Simulation summary

bilayer with LaOBr on top of MoS₂ | HSE06 with r²SCAN's spin-orbit shift | calculated lower sheet's gap 2.07 eV | calculated upper sheet's gap 5.54 eV
bilayer with CdCl₂ on top of PdS₂ | HSE06 with r²SCAN's spin-orbit shift | calculated lower sheet's gap 2.21 eV | calculated upper sheet's gap 5.39 eV
bilayer with Mo₀.₅W₀.₅S₂ on top of SnSb₂Te₄ | HSE06 with r²SCAN's spin-orbit shift | calculated lower sheet's gap 0.585 eV | calculated upper sheet's gap 2.05 eV
bilayer with InOCl on top of BiClTe | HSE06 with r²SCAN's spin-orbit shift | calculated lower sheet's gap 1.54 eV | calculated upper sheet's gap 4.25 eV
Mo0.5W0.5S2 on MoSe2 | HSE06 with r²SCAN's spin-orbit shift | calculated lower sheet's gap 1.79 eV | calculated upper sheet's gap 2.05 eV
bilayer with PtSSe on top of ZrSeS | HSE06 with r²SCAN's spin-orbit shift | calculated lower sheet's gap 1.38 eV | calculated upper sheet's gap 2.11 eV
bilayer with InOBr on top of In2Se3-oct | HSE06 with r²SCAN's spin-orbit shift | calculated lower sheet's gap 1.50 eV | calculated upper sheet's gap 3.65 eV
bilayer with HfSSe on top of PtSSe | HSE06 with r²SCAN's spin-orbit shift | calculated lower sheet's gap 2.11 eV | calculated upper sheet's gap 1.41 eV
bilayer with PtTeSe on top of SnSe₂ | HSE06 with r²SCAN's spin-orbit shift | calculated lower sheet's gap 1.45 eV | calculated upper sheet's gap 1.13 eV
bilayer with MgBr₂ on top of SnS | HSE06 with r²SCAN's spin-orbit shift | calculated lower sheet's gap 2.13 eV | calculated upper sheet's gap 5.90 eV
bilayer with CdCl₂ on top of WSSe | HSE06 with r²SCAN's spin-orbit shift | calculated lower sheet's gap 1.90 eV | calculated upper sheet's gap 5.39 eV
YOBr on WTeS | HSE06 with r²SCAN's spin-orbit shift | calculated lower sheet's gap 1.65 eV | calculated upper sheet's gap 5.89 eV
bilayer with WSi₂N₄ on top of MoSe₂ | HSE06 with r²SCAN's spin-orbit shift | calculated lower sheet's gap 1.79 eV | calculated upper sheet's gap 2.73 eV
bilayer with MgI₂ on top of Sb₂Te₃ | HSE06 with r²SCAN's spin-orbit shift | calculated lower sheet's gap 0.718 eV | calculated upper sheet's gap 4.25 eV
bilayer with InOCl on top of arsenene | HSE06 with r²SCAN's spin-orbit shift | calculated lower sheet's gap 2.12 eV | calculated upper sheet's gap 4.25 eV
bilayer with Mo₀.₇₅W₀.₂₅Te₂ on top of GaS | HSE06 with r²SCAN's spin-orbit shift | calculated lower sheet's gap 3.30 eV | calculated upper sheet's gap 1.33 eV
bilayer with MoSSe on top of HfS₂ | HSE06 with r²SCAN's spin-orbit shift | calculated lower sheet's gap 2.01 eV | calculated upper sheet's gap 1.94 eV
bilayer with SrFI on top of WS₂ | HSE06 with r²SCAN's spin-orbit shift | calculated lower sheet's gap 2.04 eV | calculated upper sheet's gap 5.42 eV
bilayer with WSTe on top of MoSeTe | HSE06 with r²SCAN's spin-orbit shift | calculated lower sheet's gap 1.59 eV | calculated upper sheet's gap 1.65 eV
bilayer with AlOCl on top of SnSe₂ | HSE06 with r²SCAN's spin-orbit shift | calculated lower sheet's gap 1.45 eV | calculated upper sheet's gap 7.51 eV
MoSTe on Bi2Se3 | HSE06 with r²SCAN's spin-orbit shift (remark: unreliable, as it has next to no gap) | calculated lower sheet's gap 0.915 eV | calculated upper sheet's gap 1.49 eV
bilayer with HfNI on top of MoTeSe | HSE06 with r²SCAN's spin-orbit shift | calculated lower sheet's gap 1.59 eV | calculated upper sheet's gap 1.37 eV
bilayer with MgI₂ on top of WSi₂N₄ | HSE06 with r²SCAN's spin-orbit shift | calculated lower sheet's gap 2.73 eV | calculated upper sheet's gap 4.25 eV
bilayer with Ca(OH)₂ on top of In2Se3-oct | HSE06 with r²SCAN's spin-orbit shift (remark: unreliable, as it has next to no gap) | calculated lower sheet's gap 1.50 eV | calculated upper sheet's gap 5.13 eV
BiTeI on WSe2 | HSE06 with r²SCAN's spin-orbit shift | calculated lower sheet's gap 1.72 eV | calculated upper sheet's gap 1.17 eV
bilayer with BN on top of ZrSeS | HSE06 with r²SCAN's spin-orbit shift | calculated lower sheet's gap 1.38 eV | calculated upper sheet's gap 5.65 eV
bilayer with Bi₂Te₂S on top of SnS₂ | HSE06 with r²SCAN's spin-orbit shift | calculated lower sheet's gap 2.46 eV
bilayer with BiOCl on top of phosphorene | HSE06 with r²SCAN's spin-orbit shift | calculated lower sheet's gap 1.55 eV | calculated upper sheet's gap 3.51 eV
YOI on HfSSe | HSE06 with r²SCAN's spin-orbit shift | calculated lower sheet's gap 1.41 eV | calculated upper sheet's gap 4.44 eV
bilayer with Mo₀.₂₅W₀.₇₅S₂ on top of WTeS | HSE06 with r²SCAN's spin-orbit shift | calculated lower sheet's gap 1.65 eV | calculated upper sheet's gap 2.05 eV
bilayer with MoSeTe on top of WSSe | HSE06 with r²SCAN's spin-orbit shift | calculated lower sheet's gap 1.90 eV | calculated upper sheet's gap 1.59 eV
bilayer with PtO₂ on top of WSeTe | HSE06 with r²SCAN's spin-orbit shift (remark: unreliable, as it has next to no gap) | calculated lower sheet's gap 1.49 eV | calculated upper sheet's gap 3.43 eV